Calculated properties

Calculations on Ba$_{2}$Mg$_{3}$GaSn$_{4}$ (P$\bar{4}$m2, #115) with DFT-r2SCAN yield a calculated E$_{g}$ (with SOC) of 0.00 eV.
Calculations on Ca3Ag3In8 (Immm) with DFT-r2SCAN yield an electronic DOS at the Fermi energy of 0.24 per eV per atom.
Calculations on SrAl$_{8}$ (I4/mmm, #139) with DFT-r2SCAN yield an Im ε$_{inter}$ at ħω = 0.5 eV of 163, an Im ε$_{inter}$ at ħω = 0.75 eV of 96, an Im ε$_{inter}$ at ħω = 1 eV of 74, an Im ε$_{inter}$ at ħω = 1.25 eV of 56, an Im ε$_{inter}$ at ħω = 1.5 eV of 49 and an Im ε$_{inter}$ at ħω = 2 eV of 34.
Calculations on CeGdCu$_{2}$O$_{2}$Te$_{2}$ (P4mm, #99) with DFT-r2SCAN yield a conduction-band effective mass of 1.70 m_e.
With DFT-r2SCAN, we obtain for LiPtIn$_{2}$ (Fm$\bar{3}$m, #225) a ΔE$_{f}$ of -0.59 eV per atom.
With DFT-r2SCAN, we obtain for TaRuIrGa (I-4m2) a L* (CIELAB colour) of 75, an a* coordinate in CIELAB color space of 2, a b* (CIELAB color) of -4 and a CIELAB chroma C* of 4.
Calculations on C$_{2}$H$_{6}$N$_{2}$O (P2$_{1}$2$_{1}$2$_{1}$, #19) with r2SCAN+rVV10 yield an EFG V$_{zz}$ (O) of -12.3 ×10²¹ V/m², an asymmetry parameter η of the O EFG tensor of 0.97, an unsigned quadrupole coupling constant (QCC) of O of 7.59 MHz and a position of the highest-frequency peak in the oxygen NQR spectrum of 2.02 MHz.
Calculations on Mn$_{2}$IrGe (P4/mmm, #123) with DFT-r2SCAN yield a Ge 4p PDOS per atom integrated over occupied states of 3.2 and a normalized first moment of the occupied Ge 4p projected density of states about E$_{F}$ of -4.47 eV.
With DFT-r2SCAN, we obtain for Sc$_{2}$FeAu (P4/mmm, #123) a ΔE$_{f}$ of -0.42 eV per atom.
Calculations on CsTc(O$_{2}$)$_{2}$NCl (P2$_{1}$2$_{1}$2$_{1}$, #19) with r2SCAN + spin-orbit coupling yield a valence-band spin splitting of 2 meV and a conduction-band spin splitting Δ$_{c}$ of 29 meV.
Calculations on Zr3Ga5 (Cmcm) with DFT-r2SCAN yield a real permittivity ε′ at 633 nm of 5.2 and an ε″(633 nm) of 20.
With r2SCAN+rVV10, we obtain for InIBr (C2, #5) a calculated minimum vertical band gap in the presence of SOC of 2.60 eV.